We ran PBEsol on CrCo7 in P-6m2 (remark: doubtful) and found that its net magnetization is 0.8 Bohr magnetons per atom. When Al$_{5}$Ni$_{4}$Co in P3m1 ((0001)-plane biaxial strain: -3.6%) is calculated with MN15-L, the net magnetization is 0.3 Bohr magnetons per atom. When Cu$_{5}$MnAs in P4/mmm (P = 20 GPa) is calculated with LDA, the net magnetization is 0.5 Bohr magnetons per atom. We ran optPBE-vdW on CoMnCaBaO$_{5}$ in I4/mmm (under uniaxial strain of +2% in the [001] direction) and found that its net magnetization is 0.5 Bohr magnetons per atom. We ran mTASK on Ir$_{2}$Co$_{3}$PtFe$_{2}$ in Pmmm (same cell size and shape as Fe$_{2}$PtPd$_{3}$Ir$_{2}$) and found that its net magnetization is 1.9 Bohr magnetons per atom. When MnFeCoNi in Pmm2 (on the lattice of MnFePtNi) is calculated with MS2, the net magnetization is 0.3 Bohr magnetons per atom. As measured, unstrained MnFeCoNi (fcc, Fm-3m) has a saturation moment per atom of 0.19 μB (as-cast, not at 0 K). We ran r2SCAN on Sc2RuFeO6 in P4/mmm and found that its net magnetization is 0.6 Bohr magnetons per atom. When CsCrSb2S7 in C2 (spins up-up-down) is calculated with r2SCAN, the net magnetization is 0.1 Bohr magnetons per atom. When Fe$_{3}$MnHf$_{4}$ in P4/mmm (P = 8 GPa) is calculated with r2SCAN, the net magnetization is 0.0 Bohr magnetons per atom. When MnCdTe$_{2}$ in R3m is calculated with r2SCAN (remark: not the ground state), the net magnetization is 1.2 Bohr magnetons per atom. We ran BLYP on Co$_{4}$IrZr in F$\bar{4}$3m (under uniaxial strain of +1% in the [001] direction) and found that its net magnetization is 1.0 Bohr magnetons per atom. We ran r2SCAN on Ni$_{6}$CoFeB$_{4}$ in Amm2 (P = 8 GPa) and found that its net magnetization is 0.4 Bohr magnetons per atom. When Co₄EuP₃ in P4/mmm, No. 123 (biaxial ε∥ = -2%, (001) plane) is calculated with PBEsol, the net magnetization is 0.8 Bohr magnetons per atom. When Tl$_{3}$Pu in Pm$\bar{3}$m is calculated with PBEsol, the net magnetization is 0.0 Bohr magnetons per atom. When Co$_{4}$RuZr in F$\bar{4}$3m is calculated with PBEsol, the net magnetization is 1.1 Bohr magnetons per atom. We ran LDA on wurtzite-stannite MnCu$_{2}$GeSe$_{4}$ and found that its net magnetization is 0.6 Bohr magnetons per atom. We ran r²SCAN+rVV10 on Al$_{2}$FeSr in P2$_{1}$/m and found that its net magnetization is 0.0 Bohr magnetons per atom. When PbMnZnF6 in P312 is calculated with HSE06, the net magnetization is 0.6 Bohr magnetons per atom. When Co$_{5}$ZrHf$_{4}$ in P4/mmm is calculated with r2SCAN, the net magnetization is 0.5 Bohr magnetons per atom. We ran r2SCAN on CuCrO4 in Cmcm (+1.6% uniaxial strain along [100], other dimensions held) and found that its net magnetization is 0.2 Bohr magnetons per atom. When Co$_{5}$Fe$_{2}$ in R$\bar{3}$m is calculated with r2SCAN, the net magnetization is 2.1 Bohr magnetons per atom. We ran r2SCAN on Rb₂MoOCl₅ in #107 ((110) in-plane biaxial strain of +2%, no out-of-plane cell relaxation) and found that its net magnetization is 0.1 Bohr magnetons per atom. When Ga$_{5}$OsU in P4/mmm ((100)-plane biaxial strain: +2%) is calculated with PBEsol, the net magnetization is 0.0 Bohr magnetons per atom. When BaCuCrAs2 in I-4m2 (spins up-up-down) is calculated with AM05, the net magnetization is 0.1 Bohr magnetons per atom. When Pb$_{5}$GaMn$_{6}$Zr in P$\bar{6}$m2 is calculated with vdW-DF-cx (remark: not the ground state), the net magnetization is 1.0 Bohr magnetons per atom. When PbCo$_{6}$Fe$_{5}$ in Immm is calculated with r2SCAN, the net magnetization is 2.2 Bohr magnetons per atom. We ran r²SCAN+rVV10 on Ag$_{5}$Ti in Cmmm and found that its net magnetization is 0.3 Bohr magnetons per atom. When VNi7 in Fm-3m (+1% biaxial strain in the (001) plane) is calculated with LDA, the net magnetization is 0.1 Bohr magnetons per atom. When GaFeI$_{6}$ in Cm (P = 0.5 GPa) is calculated with PBEsol0, the net magnetization is 0.6 Bohr magnetons per atom. When Fe5Co6Ga in Cmmm is calculated with HSEsol, the net magnetization is 2.1 Bohr magnetons per atom. We ran HSE06 on CoRu$_{3}$Sc$_{2}$ in R$\bar{3}$m (under uniaxial strain of +1% in the [0001] direction) and found that its net magnetization is 0.1 Bohr magnetons per atom. When Rb3MnO4 in I-42m (at 2 GPa) is calculated with HSE06, the net magnetization is 0.2 Bohr magnetons per atom.